the reaction MoNBr3* → MoBr3* + N* on Mo/N-terminated β-Mo2N(001) by harmonic transition-state theory on optB88-vdW//rev-vdW-DF2 (remark: the same calculation in rev-vdW-DF2 missed its lab check on barriers; the barrier may be far too high, as the path may not begin at the reactant's lowest pose; a reactant or product has no intact minimum) → log10 of the forward rate constant in s⁻¹ (200 °C) -2.7, log10 of the forward rate constant in s⁻¹ (300 °C) 0.1, log10 of the forward rate constant in s⁻¹ (400 °C) 2.0
reaction Al(C2H5)2(Cp)* → Al(C2H5)(Cp)* + C2H5* on Al/Co-terminated CoAl(110) by harmonic transition-state theory on rev-vdW-DF2 (remark: this method missed its lab check on barriers; the program warned about an electronic state) → log10 of the forward rate constant in s⁻¹ (200 °C) 13.0, log10 of the forward rate constant in s⁻¹ (300 °C) 13.0, log10 of the forward rate constant in s⁻¹ (400 °C) 12.9, log10 of the backward rate constant in s⁻¹ (300 °C, per site at unit coverages) 9.1, log10 of the reaction probability per collision from the gas (300 °C) 0.0
loss of one O atom from adsorbed CF3C(O)2CHC(O)O to the Cu(111) surface, leaving CF3C(O)2CHCO* and O* by harmonic transition-state theory on RPBE//rev-vdW-DF2 → log10 of the forward rate constant in s⁻¹ (200 °C) 6.8, log10 of the forward rate constant in s⁻¹ (300 °C) 8.0, log10 of the forward rate constant in s⁻¹ (400 °C) 8.9, log10 of the backward rate constant in s⁻¹ (300 °C, per site at unit coverages) 7.4
surface reaction CH2CN* + O* ⟶ CHCN* + OH* on the Mo(110) slab by harmonic transition-state theory on RPBE//rev-vdW-DF2 → log10 of the forward rate constant in s⁻¹ (200 °C, per site at unit coverages) -4.0, log10 of the forward rate constant in s⁻¹ (300 °C, per site at unit coverages) -1.0, log10 of the forward rate constant in s⁻¹ (400 °C, per site at unit coverages) 1.1, log10 of the backward rate constant in s⁻¹ (300 °C, per site at unit coverages) 6.7
C2* decomposition to 2 C* over Al3Ta(110) with Al termination by harmonic transition-state theory on optB88-vdW//rev-vdW-DF2 (remark: the same calculation in rev-vdW-DF2 missed its lab check on barriers; a much lower path may exist) → log10 of the forward rate constant in s⁻¹ (200 °C) -10.1, log10 of the forward rate constant in s⁻¹ (300 °C) -6.0, log10 of the forward rate constant in s⁻¹ (400 °C) -3.1, log10 of the backward rate constant in s⁻¹ (300 °C, per site at unit coverages) 4.1
cyclo[C(CH2CH3)CH2CH2CH2CH]* → cyclo[C(CH2CH3)CH2CH2CHCH]* + H* on Ru(10-15) by harmonic transition-state theory on r2SCAN+rVV10//rev-vdW-DF2 (remark: the same calculation in rev-vdW-DF2 missed its lab check on barriers) → log10 of the forward rate constant in s⁻¹ (200 °C) 11.8, log10 of the forward rate constant in s⁻¹ (300 °C) 12.1, log10 of the forward rate constant in s⁻¹ (400 °C) 12.3, log10 of the backward rate constant in s⁻¹ (300 °C, per site at unit coverages) 6.7, log10 of the reaction probability per collision from the gas (300 °C) 0.0
C2H6* → C2H5* + H* on the Si-terminated C54-TiSi2(111) surface by harmonic transition-state theory on optB88-vdW//rev-vdW-DF2 (remark: the same calculation in rev-vdW-DF2 missed its lab check on barriers) → log10 of the forward rate constant in s⁻¹ (200 °C) -3.2, log10 of the forward rate constant in s⁻¹ (300 °C) -0.8, log10 of the forward rate constant in s⁻¹ (400 °C) 0.9, log10 of the backward rate constant in s⁻¹ (300 °C, per site at unit coverages) 2.1, log10 of the reaction probability per collision from the gas (300 °C) -12.4
the reaction RhCl(CO)2* + Al* → Rh(CO)2* + AlCl* on Rh(111) by harmonic transition-state theory on r2SCAN+rVV10//rev-vdW-DF2 (remark: the same calculation in rev-vdW-DF2 missed its lab check on barriers; the saddle is only one stage's, and another may be higher; DFT didn't follow the whole path; the slab's lower magnetic state isn't used) → log10 of the forward rate constant in s⁻¹ (200 °C, per site at unit coverages) 9.1, log10 of the forward rate constant in s⁻¹ (300 °C, per site at unit coverages) 9.7, log10 of the forward rate constant in s⁻¹ (400 °C, per site at unit coverages) 10.2, log10 of the backward rate constant in s⁻¹ (300 °C, per site at unit coverages) 2.7
CCHCHC* → CHCHC* + C* on Al-terminated θ-CuAl2(001) by harmonic transition-state theory on r2SCAN+rVV10//rev-vdW-DF2 (remark: the same calculation in rev-vdW-DF2 missed its lab check on barriers) → log10 of the forward rate constant in s⁻¹ (200 °C) -0.2, log10 of the forward rate constant in s⁻¹ (300 °C) 2.1, log10 of the forward rate constant in s⁻¹ (400 °C) 3.8, log10 of the backward rate constant in s⁻¹ (300 °C, per site at unit coverages) 4.6
H2O* → OH* + H* on Al/Sc-terminated Al3Sc(111) by harmonic transition-state theory on RPBE//rev-vdW-DF2 → log10 of the forward rate constant in s⁻¹ (200 °C) 5.7, log10 of the forward rate constant in s⁻¹ (300 °C) 6.8, log10 of the forward rate constant in s⁻¹ (400 °C) 7.6, log10 of the backward rate constant in s⁻¹ (300 °C, per site at unit coverages) -0.5, log10 of the reaction probability per collision from the gas (300 °C) -4.6
loss of one Cl atom from adsorbed AlCl2 to the Ni(111) surface, leaving AlCl* and Cl* by harmonic transition-state theory on rev-vdW-DF2 (remark: this method missed its lab check on barriers) → log10 of the forward rate constant in s⁻¹ (200 °C) 11.3, log10 of the forward rate constant in s⁻¹ (300 °C) 11.5, log10 of the forward rate constant in s⁻¹ (400 °C) 11.6, log10 of the backward rate constant in s⁻¹ (300 °C, per site at unit coverages) 9.7
reaction C2H4* → 2 CH2* on Si-terminated hexagonal MoSi2(10-11) by harmonic transition-state theory on RPBE//rev-vdW-DF2 (remark: a much lower path may exist) → log10 of the forward rate constant in s⁻¹ (200 °C) -5.2, log10 of the forward rate constant in s⁻¹ (300 °C) -2.0, log10 of the forward rate constant in s⁻¹ (400 °C) 0.3, log10 of the backward rate constant in s⁻¹ (300 °C, per site at unit coverages) -3.6, log10 of the reaction probability per collision from the gas (300 °C) -11.7
the reaction IrO(Cp)* → IrO* + (Cp)* on Ir(211) by harmonic transition-state theory on r2SCAN+rVV10//rev-vdW-DF2 (remark: the same calculation in rev-vdW-DF2 missed its lab check on barriers; no saddle, as the path falls straight to the products) → log10 of the forward rate constant in s⁻¹ (200 °C) 13.0, log10 of the forward rate constant in s⁻¹ (300 °C) 13.1, log10 of the forward rate constant in s⁻¹ (400 °C) 13.1, log10 of the backward rate constant in s⁻¹ (300 °C, per site at unit coverages) 3.9
the reaction SiH3Cl* → SiH2Cl* + H* on Si-terminated MnP-type RhSi(011) (axes b < a < c) by harmonic transition-state theory on r2SCAN+rVV10//rev-vdW-DF2 (remark: the same calculation in rev-vdW-DF2 missed its lab check on barriers) → log10 of the forward rate constant in s⁻¹ (200 °C) 10.5, log10 of the forward rate constant in s⁻¹ (300 °C) 10.9, log10 of the forward rate constant in s⁻¹ (400 °C) 11.1, log10 of the backward rate constant in s⁻¹ (300 °C, per site at unit coverages) 1.2, log10 of the reaction probability per collision from the gas (300 °C) -0.1
surface reaction SiI2CH3(a) → CH3(a) + SiI2(a) over Si-terminated PtSi(011) (axes b < a < c) by harmonic transition-state theory on optB88-vdW//rev-vdW-DF2 (remark: the same calculation in rev-vdW-DF2 missed its lab check on barriers) → log10 of the forward rate constant in s⁻¹ (200 °C) -1.6, log10 of the forward rate constant in s⁻¹ (300 °C) 1.0, log10 of the forward rate constant in s⁻¹ (400 °C) 2.8, log10 of the backward rate constant in s⁻¹ (300 °C, per site at unit coverages) -1.9
loss of one I atom from adsorbed Al(CH3)I2 to the surface, forming Al(CH3)I* and I*, on Al-terminated Al3Ti(110) by harmonic transition-state theory on r2SCAN+rVV10//rev-vdW-DF2 (remark: the same calculation in rev-vdW-DF2 missed its lab check on barriers) → log10 of the forward rate constant in s⁻¹ (200 °C) 11.9, log10 of the forward rate constant in s⁻¹ (300 °C) 12.0, log10 of the forward rate constant in s⁻¹ (400 °C) 12.0, log10 of the backward rate constant in s⁻¹ (300 °C, per site at unit coverages) 11.9, log10 of the reaction probability per collision from the gas (300 °C) 0.0